Calculated properties

Crystal & Case & Method & Remark & Shortest Ti–N bond length [Å] & max. Ti-N bond distance [Å] & r(Ti_surf–Cl_ads) [Å] \\
\hline
bare TiN(100) surface & surface Ti atom (bonded to 5 N, and to Cl of the adsorbate; level with the adsorbate-free surface's top heavy atom; one of 3 alike) beside intact adsorbed MoOCl4, coverage 0.86 × 10¹⁴ cm⁻² & r2SCAN+rVV10 & partly dissociated, with a bond stretched by over 18%; may be in another magnetic state & 2.10 & 2.16 & 2.42 \\